compound & symmetry & functional & complexity factor of the holes in HSE06 & hole mass in HSE06, in the lightest direction [mₑ] & hole mass in HSE06, in the heaviest direction [mₑ] & least vertical distance from the holes' band to the next, near its edge, in HSE06 [eV] & assured complexity factor of the holes in HSE06 & assured density-of-states mass of the holes in HSE06 [mₑ] \\
\hline
Ca4As2S & I-42d & HSE & 0.8 & 0.48 & 0.83 & 0.10 & 0.8 & 0.48 \\